DFT results

Ba2SnTiO6 (space group No. 38) (-1.5% uniaxial strain along [010]) was studied in PET-OMat-S (machine-learned potential), where its energy relative to the unstrained cell equals 2.010 meV/atom and its uniaxial stress, positive in tension equals -3.048 GPa.

SnPtTe4 (space group P3m1) was studied in DFT-PBEsol, where its density of states within about 0.2 eV of the Fermi level equals 0.329 states/eV per atom.

Within HSE06@PBE, Al2SbBr (space group Cm) (on the lattice of Ga2SbBr) is found to have a theoretical smallest direct gap of 0.700 eV.

Within Vashishta (force field), 4H-SiC (space group P63mc) (+2.4% uniaxial strain along [1-100], other dimensions held) is found to have a lowest optical phonon at the zone centre (negative if imaginary) of 180.1 cm⁻¹.

Within DFT-r2SCAN, ThB6 (space group Pm-3m) (+1.6% biaxial strain in the (001) plane) (remark: without LO-TO splitting) is found to have a top optical phonon of 1278 cm⁻¹.

Within DFT-PBEsol, SiO2 (space group No. 180) (+1.5% shear strain between [1-100] and [11-20]) is found to have a mean distance to the nearest neighbour of 1.612 Å, a shortest distance from Si to its first shell of neighbours of 1.611 Å and a longest distance from Si to its first shell of neighbours of 1.614 Å.

B2 SiRu (at 3 GPa) was studied in SevenNet-0 (machine-learned potential), where its volume equals 12.6 Å³ per atom.

YScGa2N4 (space group No. 166) (on the lattice of YScIn2N4) was studied in DFT-PBEsol, where its mean distance to the nearest neighbour equals 2.310 Å and its mean distance from the Ga site to its 6 nearest neighbours equals 2.290 Å.